| Compound | Space group | System | Functional | Remark | Result | observed |
|---|---|---|---|---|---|---|
| cubic TaCo | #221 | (001) plane strained biaxially by -3% | PBEsol | not the ground state | mean Fermi velocity 3.473 10⁵ m/s; spin polarisation near the Fermi level -10.79 %; largest spin moment on one atom 0.797 μB; orbital moment of the most magnetic element 0.068 μB; mean in-plane stress, positive in tension 3.359 GPa | - |
| tetragonal ordered PbTe0.5Se0.5 | #123 | - | r2SCAN | doubtful | mean Fermi velocity 3.598 10⁵ m/s | - |
| rhombohedral BaSrRhGe | #160 | (0001) plane strained biaxially by -3% | SCAN | doubtful | mean Fermi velocity 2.755 10⁵ m/s | - |
| tetragonal Nb3Al | #123 | - | WC | doubtful | mean Fermi velocity 3.329 10⁵ m/s | - |
| tetragonal Mo2NiCo | #123 | at the lattice parameters of Mo2RhCo | WC | doubtful | mean Fermi velocity 3.278 10⁵ m/s | - |
| NiAs-type ScTe | #194 | - | r2SCAN | doubtful | mean Fermi velocity 2.987 10⁵ m/s | - |
| hcp Mg | - | (0001) plane strained biaxially by +1% | r2SCAN | - | mean Fermi velocity 10.39 10⁵ m/s | - |
| tetragonal SiPd2 | #139 | +3.38% shear, axes [100] and [001] | r2SCAN | doubtful | mean Fermi velocity 8.265 10⁵ m/s | - |
| TiRh | P4/mmm | -3% uniaxial strain along [001] | LDA | - | mean Fermi velocity 3.474 10⁵ m/s; uniaxial stress, positive in tension -3.596 GPa | - |
| tetragonal Sc2OsNi | #123 | - | HSE06 | - | mean Fermi velocity 5.616 10⁵ m/s; shear modulus (Hill average) 71.92 GPa; Young's modulus (Hill average) 183.5 GPa; elastic constant C11 267.5 GPa; elastic constant C12 80.24 GPa; elastic constant C13 74.03 GPa | - |
| trigonal CdSb2 | #164 | - | PBEsol | doubtful | mean Fermi velocity 8.404 10⁵ m/s | - |
| WC-type ZrTe | - | [1-100] axis strained by +3%, remaining dimensions unchanged | PBEsol | - | mean Fermi velocity 2.727 10⁵ m/s; energy relative to the unstrained cell 8.774 meV/atom; uniaxial stress, positive in tension 3.953 GPa | - |
| rhombohedral LiFeSe2 | #166 | - | r2SCAN | - | mean Fermi velocity 2.334 10⁵ m/s; spin polarisation near the Fermi level -20.43 % | - |
| orthorhombic PdCu | #59 | at the lattice parameters of PdAg | r2SCAN+rVV10 | - | mean Fermi velocity 4.194 10⁵ m/s | - |
| B2 YbZn | #221 | - | rVV10 | - | mean Fermi velocity 1.943 10⁵ m/s | - |
| TaCu | Pm-3m | - | LDA | doubtful | mean Fermi velocity 3.805 10⁵ m/s | - |
| tetragonal ZrIr2Co | #123 | (100) plane strained biaxially by -2.4% | WC | - | mean Fermi velocity 3.986 10⁵ m/s | - |
| rhombohedral BaSrRhSi | #160 | - | r2SCAN | doubtful | mean Fermi velocity 2.703 10⁵ m/s | - |
| L12 TiRh3 | - | (110) plane strained biaxially by +2.4% | MVS | - | mean Fermi velocity 3.827 10⁵ m/s | - |
| trigonal Ag2NiSn | #156 | - | r2SCAN | doubtful | mean Fermi velocity 5.947 10⁵ m/s | - |
| tetragonal MgNiN | #123 | - | r2SCAN | - | mean Fermi velocity 3.382 10⁵ m/s; shear modulus (Hill average) 77.61 GPa; Young's modulus (Hill average) 197.2 GPa; elastic constant C11 202.8 GPa; elastic constant C12 61.30 GPa; elastic constant C13 77.82 GPa | - |
| hexagonal ZrPo | #194 | - | PBEsol | doubtful | mean Fermi velocity 3.571 10⁵ m/s | - |
| tetragonal Ni3Fe | #139 | - | MS1 | - | mean Fermi velocity 3.222 10⁵ m/s; spin polarisation near the Fermi level -60.04 %; largest spin moment on one atom 3.040 μB | Ni3Fe (Cu3Au type, Pm-3m): ordered moment 2.97 μB (for Fe, ordered, neutron diffraction) |
| trigonal ZnBi2 | #164 | +1.8% shear, axes [1-100] and [0001] | TPSS | - | mean Fermi velocity 6.977 10⁵ m/s | - |
| PbSe | Pm-3m | - | MS-B86bl | - | mean Fermi velocity 4.620 10⁵ m/s | - |
| Heusler FeCo2Ge | #225 | -3% biaxial (110) strain at constant perpendicular cell length | PBEsol | - | mean Fermi velocity 2.126 10⁵ m/s; spin polarisation near the Fermi level -68.81 %; largest spin moment on one atom 2.675 μB; energy relative to the unstrained cell 34.47 meV/atom; mean in-plane stress, positive in tension -17.09 GPa | - |
| cubic Cu3Mg | #221 | - | PBEsol | doubtful | mean Fermi velocity 10.34 10⁵ m/s | - |
| rhombohedral SrRuCuZn | #160 | - | r2SCAN | doubtful | mean Fermi velocity 4.353 10⁵ m/s | - |
| tetragonal MnTe | #129 | - | rev-vdW-DF2 | not the ground state; doubtful | mean Fermi velocity 2.520 10⁵ m/s | - |
| NiFe | Pm-3m | - | revTPSS | doubtful | mean Fermi velocity 2.738 10⁵ m/s | - |
| cubic VRh3 | #221 | (001) plane strained biaxially by +1.6% | LDA | - | mean Fermi velocity 4.637 10⁵ m/s | - |
| orthorhombic ScWB2 | #38 | at the lattice parameters of TiWB2 | LDA | doubtful | mean Fermi velocity 5.040 10⁵ m/s | - |